Simulation summary

At the HSE level, Fe2Co2PtNi [#164] shows a total magnetic moment per atom of 1.86 Bohr magnetons per atom.